Computed values

We ran HSE06 ΔSCF on r2SCAN+rVV10 geometries on an F atom (bonded to Mo; F-Mo 1.80 Å; one of 2 alike) of intact adsorbed MoF6 on fluorinated m-HfO<sub>2</sub>(001) with 7.6 bridging F/nm² (coverage 0.95 per nm²) (remark: not checked against measurements; one of several forms of this termination; the surface is metastable, as it has a lower form; partly dissociated, with a bond stretched by over 18%; at best metastable, as a reacted form is lower; less sure, as electrons probably drifted into a level that the hole pulls down) and found that its F 1s core-electron binding energy shift (ΔCEBE) relative to F bound to Mo in an isolated MoF<sub>6</sub> molecule is -1.14 eV.